Computed values

[r2SCAN] TiPd7Cu4 (space group P-3m1), (10-10)-oriented surface, 7.4 Å thick: surface energy = 1.63 J/m2
[r²SCAN+SOC] ScZrRuIn (space group P4mm), (110)-oriented surface, 4.5 Å thick (remark: doubtful: it includes the strain energy of another functional's geometry): surface energy = 1.45 J/m2